First-principles data

PBEsol run on ordered Hf₀.₅Zr₀.₅IrCoIn (P4̄m2, No. 115), (001) biaxial strain, ε = -1.6% finished: strain along the (001) plane normal = 2.240 %
PBEsol run on NiCo₃Ru₃ (I4mm, No. 107), (001) biaxial strain, ε = -4.5% finished: strain along the (001) plane normal = 5.025 %
PBEsol run on MnFeCo3Ni3 (P4mm), +3.6% biaxial strain in the (001) plane finished: strain along the (001) plane normal = -4.067 %
PBEsol run on antiferrodistortive STO, (001) biaxial strain, ε = -3% finished: strain along the (001) plane normal = 2.360 %
r²SCAN run on AgPd₈ (I4/mmm, No. 139), (001) biaxial strain, ε = +3.6% finished: strain along the (001) plane normal = -5.590 %
r²SCAN run on tetragonal barium tungstate, (001) biaxial strain, ε = -1.5% finished: strain along the (001) plane normal = 1.608 %
r²SCAN run on InAg₄Sc₅ (P4/mmm, No. 123), (001) biaxial strain, ε = +0.75% finished: strain along the (001) plane normal = -0.918 %
r²SCAN run on CuIrTi₂Hf₂ (P4/mmm, No. 123), (001) biaxial strain, ε = -1.2% finished: strain along the (001) plane normal = 1.423 %
r²SCAN run on ordered Ge₀.₅Si₀.₅O₂ (I4₁md, No. 109), (001) biaxial strain, ε = -3% finished: strain along the (001) plane normal = 1.873 %
r²SCAN run on TaRhAu (I4mm), -2.4% biaxial strain in the (001) plane finished: strain along the (001) plane normal = 2.661 %
HSE06 run on NiCs₂BrCl₅ (I4mm, No. 107), (001) biaxial strain, ε = +2.4% finished: strain along the (001) plane normal = -2.088 %
HSE06 run on chalcopyrite copper aluminum disulfide, (001) biaxial strain, ε = +1% finished: strain along the (001) plane normal = -1.206 %
r²SCAN run on CoRu₃WSi₅ (P4mm, No. 99), (001) biaxial strain, ε = +2.4% finished: strain along the (001) plane normal = -1.687 %
PBEsol run on Zr4Ir4FeCoNi2Al4 (I-42m), +1.5% biaxial strain in the (001) plane finished: strain along the (001) plane normal = -2.200 %
HSE06 run on CdCu₂O₄ (I4₁/a, No. 88), (001) biaxial strain, ε = +1.5% finished: strain along the (001) plane normal = -1.146 %
r²SCAN run on Hf₂La₂O₅Se₂ (I4/mmm, No. 139), (001) biaxial strain, ε = -1.5% finished: strain along the (001) plane normal = 1.869 %